DFT results

[r²SCAN+rVV10 with HSE06 band edges] P21/c LaTaO4(001)/Pnma LaGaO3(001) heterostructure, lattice match 4: VBO (LaTaO4 − LaGaO3) = 0.242 eV, CBO (LaTaO4 − LaGaO3) = -0.264 eV
[r²SCAN+rVV10 with HSE06 band edges] Cmce Ba5Sb4(100)/P4mm BaTiO3(100) heterostructure: VBO (Ba5Sb4 − BaTiO3) = 3.42 eV, CBO (Ba5Sb4 − BaTiO3) = 0.854 eV
[r²SCAN+rVV10 with HSE06 band edges] Fd-3m MgAl2O4(110)/Cmcm Sr2Ta2O7(010) heterostructure: VBO (MgAl2O4 − Sr2Ta2O7) = 0.613 eV, CBO (MgAl2O4 − Sr2Ta2O7) = 3.53 eV
[r²SCAN+rVV10 with HSE06 band edges] R3m ZrCl2(0001) on Immm Sr2PdO3(001): VBO (ZrCl2 − Sr2PdO3) = -0.280 eV, CBO (ZrCl2 − Sr2PdO3) = -0.942 eV
[r²SCAN+rVV10 with HSE06 band edges] Fm-3m BaSe(100) on P213 RuGe(100): VBO (BaSe − RuGe) = -1.29 eV, CBO (BaSe − RuGe) = 0.830 eV
[r²SCAN+rVV10 with HSE06 band edges] Fm-3m SrF2(110) on Cm ScAl3N4(010) [wurtzite (11-20)]: VBO (SrF2 − ScAl3N4) = -4.01 eV, CBO (SrF2 − ScAl3N4) = 0.0191 eV
[r²SCAN+rVV10 with HSE06 band edges] F-43m ZnSe(110)/R3c BiFeO3(11-20) heterostructure: VBO (ZnSe − BiFeO3) = 1.24 eV, CBO (ZnSe − BiFeO3) = 0.202 eV
[r²SCAN+rVV10 with HSE06 band edges] F-43m ZnS(111)A/P63/m Si3N4(0001) heterostructure: VBO (ZnS − Si3N4) = -1.06 eV, CBO (ZnS − Si3N4) = -3.45 eV
[r²SCAN+rVV10 with HSE06 band edges] P-4m2 CdZnTe2(100) [zincblende (110)]/Cmce P(010) heterostructure: VBO (CdZnTe2 − P) = -0.782 eV, CBO (CdZnTe2 − P) = 0.354 eV
[r²SCAN+rVV10 with HSE06 band edges] P-3m1 TiS2(0001)/Pm-3m KMnF3(111) heterostructure: VBO (TiS2 − KMnF3) = 0.978 eV, CBO (TiS2 − KMnF3) = -3.48 eV
[r²SCAN+rVV10 with HSE06 band edges] C2/c SrAl4O7(100)/P42/mnm MnO2(100) heterostructure: VBO (SrAl4O7 − MnO2) = -1.52 eV, CBO (SrAl4O7 − MnO2) = 2.30 eV
[r²SCAN+rVV10 with HSE06 band edges] I-42m Cu2ZnSiTe4(103)/Pnma SnSe(100) heterostructure: VBO (Cu2ZnSiTe4 − SnSe) = 0.212 eV, CBO (Cu2ZnSiTe4 − SnSe) = 0.108 eV